Computed values

## methylated a-SiO2 representing SiOCH, with surface densities of 2.8 nm⁻² for Si-CH3 and 1.4 nm⁻² for OH, reaction BuPO3H2 → O2P(OH)Bu* + H* (by O-H scission, opening one of the surface's Si-O bonds; BuPO3H2 = butylphosphonic acid), 1.45 nm² surface unit cell, gas-phase pressure of 10 Pa
transition-state theory on ωB97M-V//r²SCAN+rVV10 results
remark: r2SCAN+rVV10 missed its lab check on sticking probabilities; a lower path may exist; one patch of a glass that a learned potential made; the product can fall back, so it assumes a further step that takes 1 s; the slab may have a lower form; with estimated vibrations
log10 of the net rate per site in s⁻¹, ignoring competing reactions (150 °C): -10.0
log10 of the net rate per site in s⁻¹, ignoring competing reactions (250 °C): -11.2
log10 of the net rate per site in s⁻¹, ignoring competing reactions (350 °C): -12.1
log10 of the net rate per site in s⁻¹, ignoring competing reactions (450 °C): -12.7

## an adlayer of NH on Al-terminated θ-CuAl2(001), 1.46 nm² cell
rev-vdW-DF2 results
work function (0.7 per nm²): 3.85 eV
mean Bader charge per adsorbate (0.7 per nm²): -1.67 e
work function (2.7 per nm²): 3.24 eV
mean Bader charge per adsorbate (2.7 per nm²): -1.67 e
work function (5.5 per nm²): 2.47 eV
mean Bader charge per adsorbate (5.5 per nm²): -1.69 e

## supported cluster of 5 palladium atoms on bare β-Mo2N(001), putative global minimum, unreacted with the surface
RPBE results
remark: the same calculation in r2SCAN+rVV10 missed its lab check
binding energy per atom against isolated adatoms (positive if bound): -0.04 eV
energy to detach one atom as an isolated adatom: 0.32 eV
binding energy per atom against free atoms (positive if bound): 3.29 eV

## the gas-phase dissociative electron attachment e⁻ + SiH2(NMe3) → SiH2⁻ + NMe3
CCSD(T)//ωB97X-D3(BJ) results
remark: not checked against measurements
thermochemical threshold energy at 0 K: 0.35 eV

## Si-Si bond oxidation step in aqueous H2O2 for SiH2-Si on a (100)-like edge of a ten-atom cage cluster cut from bulk Si and terminated with H, extra explicit H2O: 3, etchant: 1 mol/L, reaction type: multistep oxidation
ωB97M-V/SMD//B3LYP-D4 results
remark: this method missed its lab check; a lower path may exist
gas-phase electronic part of the Gibbs energy barrier at 25 °C: 65.0 kJ/mol
continuum solvation part of the Gibbs energy barrier at 25 °C: 10.4 kJ/mol
zero-point part of the Gibbs energy barrier at 25 °C: -1.3 kJ/mol
thermal enthalpy part of the Gibbs energy barrier at 25 °C: 0.2 kJ/mol
entropic (-TΔS) part of the Gibbs energy barrier at 25 °C: 54.9 kJ/mol

## the reaction Ru(tmm)(CO)2* → Ru(CO)2* + tmm* on Ru(0001), tmm: trimethylenemethane
r²SCAN+rVV10//rev-vdW-DF2 results
remark: this method puts whole depositions too far uphill
reaction energy (each species adsorbed separately): -0.56 eV

## organosilicate glass (SiCOH) with one methyl group to three Si (modelled as Si30C10O55H30), reaction Si-CH3 + H2O → Si-OH + CH4 of one molecule with one Si-CH3 bond, at one 1.83 Å bond picked for a low transition state, with the attacked Si bonded to 3 O and 1 C, and the leaving C to 3 H and 1 Si at angles of 110°, 111° and 112° to the bond
transition-state theory on r²SCAN+rVV10 results
remark: not checked against measurements; the glass is a bond-switching model; no tunnelling or back reaction
log10 of the prefactor in s⁻¹ (including the zero-point term, 900 °C): 12.9

## gas-phase dissociative electron attachment e⁻ + CH2OMe → CH3OCH⁻ + H, parent molecule: methoxymethyl radical
ωB97M-V//ωB97X-D3(BJ) results
remark: not checked against measurements
thermochemical threshold energy at 0 K: 3.73 eV

## process e⁻ + SiH2(NCO) → SiH2⁻ + NCO (DEA, gas phase)
r²SCAN-D4//ωB97X-D3(BJ) results
remark: not checked against measurements
thermochemical threshold energy at 0 K: 2.88 eV

## Heusler LiNi2Sn, DFT-r2SCAN optimised crystal structure
PBEsol + Boltzmann transport with a constant mean free path results
remark: the same calculation in r2SCAN missed its lab check; the lattice has imaginary phonons at 295 K in one or more functionals
ordinary weak-field Hall coefficient at 295 K (negative if electron-like): 0.093 ×10⁻¹⁰ m³/C

## hydroxylated m-HfO2(001) with 7.6 bridging OH groups per nm², reaction O-H* + AlMe2Cl → O-AlMeCl* + CH4 (first ligand exchange), 1.06 nm² slab cell
r²SCAN+rVV10 results
remark: not checked against measurements
adsorption energy before reaction (negative if bound): -2.28 eV
reaction energy (from the separated reactants to the separated products): -3.90 eV
reaction energy (from the separated reactants to the adsorbed products, before desorption): -4.18 eV
desorption energy of the gaseous product: 0.28 eV

## [Co(C2H4O7P2)(H2O)3]- in aqueous media, octahedral, quintet, ligand bound by 1 alcohol O and 2 phosphoryl O, protonated at phosphoryl O; ligand, in any protonation state: 1-hydroxyethane-1,1-diphosphonate
B3LYP-D4/C-PCM with no outer waters results
remark: a ligand is largely a radical, so the oxidation state is only formal
O-H bond length of the most positive H: 0.971 Å
zero-point energy: 411.3 kJ/mol
coordination number of Co: 6

## the reaction SiCl3OH* → SiCl3* + OH* on Si-terminated tetragonal MoSi2(112)
RPBE//rev-vdW-DF2 results
energy of the transition state relative to the gas-phase reactant: 1.18 eV

## face-centered cubic cobalt, Fe at a substitutional site (Fe_Co)
RPBE results
local moment on the solute: 2.6 μB
change in the total moment from the defect: 0.9 μB

## reaction TaF* + H* → Ta* + HF* on N-terminated ε-TaN(10-11)
rev-vdW-DF2 results
remark: this method missed its lab check; freeing the products takes more than this barrier; a reactant or product has no intact minimum
activation barrier from the separately adsorbed reactants: 3.54 eV

## the aqueous reaction H3PO4 + [Si(OH)3(OAl(OH)3)]⁻ → [P(O)(OH)2(OAl(OH)3)]⁻ + Si(OH)4, undissociated molecules at 1 mol/L in pure water, no explicit solvent
PBE0-D3(BJ)/SMD//B3LYP-D4 results
remark: checked against only a few measurements
Gibbs energy of reaction at 25 °C: -35.1 kJ/mol

## a free-standing (010) film of 4 cation layers cut from polar orthorhombic (Pca21) ZrO2, polar axis c, with 2 H2O taken up on each face per 27 Å² cell
PBEsol on r²SCAN+rVV10 geometries results
remark: not checked against measurements
energy of the crystal that it was cut from relative to the bulk monoclinic (P21/c) phase: 52.3 meV per cation

## interstitial Ru in amorphous Ta50C25N25, atom relaxed after insertion at the largest voids, unweighted mean over sites
PBEsol on r²SCAN geometries results
remark: the same calculation in r2SCAN missed its lab check; a learned potential made the glass; the glass settled further at some sites; single hops understate the barrier to diffusion
barrier of the easiest single hop: 2.03 eV
solution energy at the easiest hop's saddle (against bulk Ru): 2.14 eV

## amorphous In-Ga-Zn oxide (In:Ga:Zn = 2:1:1), O atom (bonded to 2 In and 2 Ga; to 1 In and 2 Ga without the defect; 3.03 Å from the defect) at interstitial H (charge -1; as a hydroxyl; nearest metals Ga at 2.5 Å, Ga at 2.6 Å, In at 2.8 Å, Ga at 3.1 Å and Ga at 3.1 Å)
HSE06 on r²SCAN geometries results
remark: such values missed their lab check; a learned potential made the glass; it may ionize in a larger cell; metals trap two of the electrons, and in HSE06 such forms are almost never as stable as charge +1; includes a lasting rearrangement of the glass
quadrupole coupling C_Q of ¹⁷O: 3.57 MHz

## gaseous ZrCl3
PBE0-D3(BJ) results
Zr-Cl distance (centre to ligand): 2.327 Å
intrinsic atomic orbital charge on the central Zr: 1.07 e
Bader charge on the central Zr: 1.92 e

## gas-phase dissociative ionization e⁻ + InH2(OMe) → InH2⁺ + OCH3 + 2 e⁻
B2GP-PLYP-D3(BJ)//ωB97X-D3(BJ) results
remark: not checked against measurements
thermochemical threshold energy at 0 K: 10.02 eV

## noncrystalline Al2O3 having OH at an areal density of 7.2 per nm², plus the surface species produced by O-H* + Ru(PhEt)(Et-chd) → O-Ru(PhEt)(Et-chd·H)*, reaction Ru(PhEt)(Et-chd·H)* + H2 → RuH(PhEt)* + Et-chd·H2, lateral cell area: 1.11 nm²
r²SCAN+rVV10 results
remark: not checked against measurements; one patch of a glass that a learned potential made; the slab has a lower form
reaction energy (from the separated reactants to the adsorbed products): -1.14 eV
reaction energy (from the separated reactants to the separated products): -0.99 eV
desorption energy of the gaseous product: 0.14 eV

## O vacancy with added 2 H near the interface of nitrided SiO2 on the polar faces of 4H-SiC, 0.9 Å into the amorphous SiO2 from interface 1, the Si face, (0001), of 4H-SiC against nitrided SiO2
HISS results
remark: one site in one model; one charge is only metastable; the passivant doesn't stay bonded at the defect; the same calculation in HSE06 missed its lab check
transition level above valence band of 4H-SiC (+4/+2): -1.25 eV
transition level above valence band of 4H-SiC (+3/+2): -2.59 eV

## gas-phase reaction Sn(OiPr)4 → SnH(OiPr)3 + Me2CO
transition-state theory on PBE0-D3(BJ) results
remark: not checked against measurements
log10 of the high-pressure rate constant in s⁻¹ (200 °C): -5.3
log10 of the high-pressure rate constant in s⁻¹ (300 °C): -1.8
log10 of the high-pressure rate constant in s⁻¹ (400 °C): 0.6

## one Ar atom on freestanding N-doped porous graphene (one C₆ ring removed, N substituting for the 6 rim atoms)
rev-vdW-DF2 on r²SCAN+rVV10 geometries results
remark: r2SCAN+rVV10 missed its lab check on the few such cases measured
adsorption energy (in its physisorption well, negative if bound): -0.136 eV

## H_i close to the Si(001)–Si4O5N2 boundary, 1.3 Å deep in the Si from interface 1, bonds to 1 Si at charge +1 vs. 1 Si at charge -1
HSE06 hybrid DFT results
remark: one site in one model; one charge is only metastable; includes a wider rearrangement of the stack; a lower state of another sort isn't counted; its depth differs with its charge; this method missed its lab check
transition level above valence band of Si (+1/0): 1.27 eV
transition level below conduction band of Si (+1/0): -0.14 eV
transition level above valence band of amorphous Si4O5N2 (+1/0): 3.76 eV
transition level below conduction band of amorphous Si4O5N2 (+1/0): 2.24 eV

## pair of neutral H and Pb atoms in vacuum, lowest electronic state found, relative to the separated-atom limit
scalar-relativistic ωB97M-V results
remark: not checked against measurements
interaction energy (0.3 Å apart): 557.7 eV
interaction energy (0.35 Å apart): 387.1 eV
interaction energy (0.4 Å apart): 275.3 eV

## amorphous multicomponent oxide with In, Ga and Zn cations in a mole ratio of 2:2:1, O atom (bonded to 2 In, 1 Ga and 1 Zn; 3.13 Å from the defect) at interstitial H (charge -1; as H on metal; nearest metals Zn at 1.6 Å, In at 1.9 Å, In at 3.0 Å, Zn at 3.3 Å and Zn at 3.3 Å)
LAK on r²SCAN geometries results
remark: such values missed their lab check; a learned potential made the glass; usually not the lowest form at this charge; includes a lasting rearrangement of the glass
quadrupole coupling C_Q of ¹⁷O: -2.26 MHz

## Ta5P3 (Pnma)
RPBE//rev-vdW-DF2 results
remark: not checked against measurements
harmonic enthalpy of formation at 298 K (from solid Ta and black phosphorus): -0.752 eV/atom

## hafnium silicate (I4_1/amd), substitutional Zr impurity at the Hf site (Zr_Hf)
r2SCAN meta-GGA results
remark: this charge state isn't settled
distance from the Zr atom to its nearest neighbour, O (charge +1): 2.11 Å
displacement of the Zr atom from the lattice site (charge +1): 0.05 Å

## reaction cyclo[CH2CH2CHCHCH]* → CpH* + H* on Al-terminated γ-TiAl(110)
harmonic transition-state theory on RPBE//rev-vdW-DF2 results
log10 of the forward rate constant in s⁻¹ (200 °C): 3.1
log10 of the forward rate constant in s⁻¹ (300 °C): 4.8
log10 of the forward rate constant in s⁻¹ (400 °C): 6.0
log10 of the backward rate constant in s⁻¹ (300 °C, per site at unit coverages): 5.1

## the C11b MoSi2(110) / about 5 Å of melt-quenched TiN / C11b MoSi2(110) junction, mean of 3 small samples, listed from the bottom up, close-packed rows parallel
r2SCAN meta-GGA results
remark: this method missed its lab check; a learned potential made the glass; the film has reacted with the leads
rigid work of separation (at the weakest rigid cut): 2.95 J/m²
relaxed work of separation (at the weakest rigid cut): 2.07 J/m²